When Hf2CN [R3m] is calculated with HSEsol, the near-Fermi-level density of states (DOS, window half-width ≈ 0.4 eV) is 0.268 states/eV per atom. We ran r2SCAN+rVV10 on Au substituting for Pt in Pt2CuAl2 [P4/mbm] (1 in 12) and found that its ΔE_sub is 1.5 eV. When a 2D form of YHBrI [R3m] (1-layer) is calculated with HSE06+D3 (remark: doubtful), the ionization energy is 6.9 eV. We ran HISS+SOC on the (110) surface of ScHfRuCo [F-43m] (4.4 Å film) (remark: doubtful: it includes the strain energy of another functional's geometry) and found that its surface energy per unit area is 2.4 J/m2. When Fe7Co [I4/mmm] is calculated with DFT (PBEsol), the near-Fermi-level density of states (DOS, window half-width ≈ 0.4 eV) is 0.872 states/eV per atom, the spin polarization near the Fermi level is 22.37 % and the maximum local spin moment is 2.395 μB. We ran DFT (PBEsol) on the PtPd3Bi8 (0001) surface [R-3] (3.9 Å thick) (remark: doubtful) and found that its near-Fermi-level density of states (DOS, window half-width ≈ 0.2 eV) is 0.281 states/eV per atom. When the Y3CoTe (1 1 0) surface [P21/m] (6.9 Å thick) is calculated with DFT (PBEsol), the near-Fermi-level density of states (DOS, window half-width ≈ 0.2 eV) is 1.107 states/eV per atom. When Sn_In in Sr8MgIn2 [Immm] (substitution level 1/6) is calculated with MACE-MPA-0 (machine-learned potential), the ΔE_sub is -0.6 eV. We ran HSE06 hybrid DFT on the La2RuFeSi4 (0 1 0) surface [Amm2] (4.2 Å thick) (remark: doubtful: it includes the strain energy of another functional's geometry) and found that its surface energy per unit area is 1.8 J/m2. We ran r2SCAN meta-GGA on ZnHg7Se2Te4S2 [P1] and found that its calculated band-gap energy is 0.1 eV. We ran HSE06 hybrid DFT on the Sc3Ru2NiSn3 (10-10) surface [P-62m] (6.4 Å thick) (remark: doubtful: it includes the strain energy of another functional's geometry) and found that its surface energy per unit area is 1.7 J/m2. We ran DFT (PBEsol) on Pb3Sn3S4TeSe [Cm] and found that its density is 6.916 g/cm³, its average nearest-neighbor distance ⟨dNN⟩ is 2.921 Å, its lattice constant a is 41.82 Å, its cell parameter along the b axis is 4.207 Å, its c-axis lattice parameter is 7.272 Å and its β angle of the conventional unit cell is 99.87 degrees.